Calculated properties

HSE06 + transition-state theory with a kT/h prefactor run on a Si dangling bond (backed by two Si and one O) near the interface of SiO2 on Si(001) (model 3), 0.7 Å into the Si from interface 2, total charge 0, reaction: Si• + H2O → Si-OH + H (remark: one path at one site in one model; the bonds that change differ from those named; the released atom ends up bonded, not free; only one step of a longer route, starting from an intermediate; not checked against measurements) finished: log10 of the zero-point-corrected reverse rate per second (at 125 °C) = 2.9, log10 of the zero-point-corrected reverse rate per second (at 400 °C) = 7.2